Calculated properties

## CaK₂O₄Pb in P2/c
HSE06 results
calculated minimum direct band gap: 3.00 eV

## BaPd₂SbSn in P2₁/m, (0 1 2)-oriented surface
r2SCAN results
surface energy: 0.80 J/m²

## Sc₂SiZn₃ in Pmc2₁, (0 1 1)-oriented surface
RPBE results
remark: on the first side of (011), next to Sc and Zn
activation barrier Ea for N₂(ads) dissociation calculated with the RPBE functional: 0.90 eV
activation barrier Ea for dissociating gaseous N₂ on the surface, calculated with the RPBE functional: 0.51 eV
DFT-RPBE transition state energy for dissociative chemisorption of N₂: 0.45 eV

## Al₂O₅Sn in Cmcm, N_O defect
the study of a defect (r2SCAN, against HSE06's band edges, with one trapped carrier's self-interaction removed) results
defect formation energy E_f (EF at midgap, most favorable chemical potentials): 2.49 eV